First-principles data

Crystal; Space group; Case; Method; Remark; Result
Sc4GeO8; #12; -; HSEsol; -; theoretical lowest direct band-gap energy E_dir 5.355 eV
Sc2NiAl; #123; (110) facet, 6.8 Å thick film; HSEsol; -; density of electronic states g(E) within roughly 0.2 eV on either side of the Fermi level 0.564 states/eV per atom
Ni3C; #167; point defect F(C), on 1 of 8 sublattice sites; DFT-r2SCAN; -; "lattice parameter along the a axis 4.588 Å; lattice parameter c 12.84 Å; mean dopant–neighbour distance over the 6 closest atoms 2.059 Å; relative variation of the volume per atom 1.794 %"
InGaAl3Sb5; Cm; -; DFT-PBEsol; doubtful; static k value 16.1